DFT results

- PtV2S4Se2 (C2/m), on the lattice of PtNb2S4Se2: vdW-DF-C09 electronic DOS in a window of about ±0.2 eV centered on the Fermi energy 0.218 states/eV per atom
- Y4PdZn (P4/mmm): r2SCAN wavenumber of the lowest-lying optical phonon at the Brillouin zone centre (negative if imaginary) 58.03 1/cm
- CsLi2N (P1): r2SCAN orientationally averaged effective hole mass (harmonic average) 1.492 m_e
- HfZrV2Ge2 (P4mm): r2SCAN calculated energy gap 0.0 eV